Computed values

* SrAuZnGa2 in I-4m2, No. 119: PBEsol min. optical phonon freq. at Γ (imag. as negative) 34.38 cm-1